* Sr₃Li₂Zn₂As₄ (P3̄m1): PBEsol formation energy from the elements -0.84 eV per atom
* Rh₄Pd₅ (I4/mmm): rMS-RPBEl (remark: doubtful: it includes the strain energy of another functional's geometry) formation energy from the elements 0.09 eV per atom
* Ag₃LaAs₂ (P3̄m1): PBEsol formation energy from the elements -0.50 eV per atom
* TaCo₃ (R3̄m): BEEF-vdW formation energy from the elements -0.20 eV per atom
* BaBiPS₄ (C2/m): TM (remark: doubtful: it includes the strain energy of another functional's geometry) formation energy from the elements -0.88 eV per atom
* Pt₃Ag₅ (Cmmm): LDA (remark: doubtful: it includes the strain energy of another functional's geometry) formation energy from the elements 0.07 eV per atom
* Ti3V3MoMn (R-3): MACE-MPA-0 (machine-learned potential) formation energy from the elements -0.01 eV per atom
* C₁₂H₁₆HgN₂S₈ (C2/m): rVV10 formation energy from the elements -0.04 eV per atom
* YInCl₆ (C2/c): r2SCAN+D3(BJ) formation energy from the elements -2.04 eV per atom
* Sb3Ga2P2As3 (Cm): r²SCAN (remark: doubtful: it relaxed to a cell whose proportions differ from the given one's by over 8%) formation energy from the elements -0.01 eV per atom
* PbH₃F (Pnma): rVV10 formation energy from the elements -0.21 eV per atom
* CoPt₂Cu₅ (I4/mmm): r²SCAN formation energy from the elements -0.04 eV per atom